Simulation summary

We ran OFR2 on NbS2 [P63/mmc] (-1% uniaxial strain along [11-20]) and found that its D(E) averaged from about 0.4 eV below to about 0.4 eV above EF is 0.588 states/eV per atom. When EuTaSe4 [No. 15] is calculated with r2SCAN, the D(E) averaged from about 0.4 eV below to about 0.4 eV above EF is 0.691 states/eV per atom, the spin polarisation near the Fermi level is 66.99 % and the max. atomic spin moment ms is 6.282 Bohr magnetons. When Ti6NbWFe4 [No. 139] is calculated with r2SCAN, the D(E) averaged from about 0.4 eV below to about 0.4 eV above EF is 0.600 states/eV per atom. When Y6Si2PTe3 [C2/m] (+3% biaxial strain in the (001) plane) is calculated with PBEsol, the D(E) averaged from about 0.4 eV below to about 0.4 eV above EF is 0.260 states/eV per atom, the E_strain is 17.01 meV per atom and the mean in-plane normal stress in the tension-positive convention is 3.395 GPa. When Ag3AlF8 [No. 21] (+1% uniaxial strain along [100]) is calculated with r2SCAN, the D(E) averaged from about 0.4 eV below to about 0.4 eV above EF is 0.484 states/eV per atom, the E_strain is 0.005 meV per atom and the applied uniaxial stress (σ > 0 for tension) is 0.282 GPa. We ran r2SCAN on Nb2WAl12 [No. 8] and found that its D(E) averaged from about 0.4 eV below to about 0.4 eV above EF is 0.406 states/eV per atom. When Zr2Ti2Si3GeTe4 [Pm] is calculated with r2SCAN, the D(E) averaged from about 0.4 eV below to about 0.4 eV above EF is 0.222 states/eV per atom. When Ba3V2O7 [I4/mmm] (spins ferromagnetic) is calculated with SCAN+rVV10, the D(E) averaged from about 0.4 eV below to about 0.4 eV above EF is 0.317 states/eV per atom, the spin polarisation near the Fermi level is 97.45 % and the max. atomic spin moment ms is 1.040 Bohr magnetons. When HfTiVTa2C5 [No. 6] is calculated with LDA, the D(E) averaged from about 0.4 eV below to about 0.4 eV above EF is 0.337 states/eV per atom. When BaMoWO6 [No. 163] is calculated with PBEsol, the D(E) averaged from about 0.4 eV below to about 0.4 eV above EF is 0.386 states/eV per atom, the spin polarisation near the Fermi level is 78.70 %, the max. atomic spin moment ms is 1.402 Bohr magnetons and the ΔE relative to the P312 configuration is 0.093 meV per atom. When Cu5O8 [No. 216] is calculated with r2SCAN (remark: doubtful), the D(E) averaged from about 0.4 eV below to about 0.4 eV above EF is 0.495 states/eV per atom, the spin polarisation near the Fermi level is 87.88 % and the max. atomic spin moment ms is 0.737 Bohr magnetons. We ran r2SCAN on HfNbCS [P-3m1] and found that its D(E) averaged from about 0.4 eV below to about 0.4 eV above EF is 0.312 states/eV per atom and its ΔE relative to the P-6m2 configuration is 2.372 meV per atom. We ran SG4 on Li7Nb12N24 [No. 2] and found that its D(E) averaged from about 0.4 eV below to about 0.4 eV above EF is 0.170 states/eV per atom. We ran vdW-DF-cx on TaNbNi2Si2 [No. 31] and found that its D(E) averaged from about 0.4 eV below to about 0.4 eV above EF is 0.592 states/eV per atom. We ran HSE06 on SrCa3MgIn3 [No. 160] (R3m order with 50% unlike pairs) and found that its D(E) averaged from about 0.4 eV below to about 0.4 eV above EF is 0.420 states/eV per atom. We ran r2SCAN on Y4Ir7Pb6 [Im-3m] (+1% uniaxial strain along [001], other dimensions held) and found that its D(E) averaged from about 0.4 eV below to about 0.4 eV above EF is 0.382 states/eV per atom, its E_strain is 1.550 meV per atom and its applied uniaxial stress (σ > 0 for tension) is 2.326 GPa. When Sn4Zn4Te3Se5 [Cmm2] (Cmm2 order with 25% unlike pairs) is calculated with BEEF-vdW, the D(E) averaged from about 0.4 eV below to about 0.4 eV above EF is 0.122 states/eV per atom. We ran LDA on Mn3NP [No. 63] (spins ferromagnetic) and found that its D(E) averaged from about 0.4 eV below to about 0.4 eV above EF is 0.865 states/eV per atom, its spin polarisation near the Fermi level is -27.91 % and its max. atomic spin moment ms is 2.122 Bohr magnetons. We ran r²SCAN+D3(BJ)-ATM on TiWS2Se2 [No. 164] (on the lattice of NbWS2Se2) and found that its D(E) averaged from about 0.4 eV below to about 0.4 eV above EF is 0.251 states/eV per atom. We ran LDA on Y4CoPtPd [No. 10] and found that its D(E) averaged from about 0.4 eV below to about 0.4 eV above EF is 0.741 states/eV per atom. When WCu6Al5 [Cmmm] is calculated with WC, the D(E) averaged from about 0.4 eV below to about 0.4 eV above EF is 0.389 states/eV per atom. We ran HSE06 on LaAgSb [P63/mmc] (on the lattice of LaCuSb) and found that its D(E) averaged from about 0.4 eV below to about 0.4 eV above EF is 0.123 states/eV per atom. We ran optB88-vdW on FeIr2Zn [No. 123] and found that its D(E) averaged from about 0.4 eV below to about 0.4 eV above EF is 0.873 states/eV per atom and its max. atomic spin moment ms is 2.265 Bohr magnetons. We ran r²SCAN+SOC on ErPSe4 [No. 141] and found that its D(E) averaged from about 0.4 eV below to about 0.4 eV above EF is 0.475 states/eV per atom, its max. atomic spin moment ms is 2.676 Bohr magnetons and its maximum absolute m_orb over all atomic sites is 2.546 Bohr magnetons.